Formula  Symmetry  Case  Method  Calculated smallest direct gap [eV]
ZrPtS2Se2  Pm  -  r²SCAN0  2.205
Mo2SSe2Te  P3m1  [11-20]–[0001] shear strain: +2.25%  HSE  1.188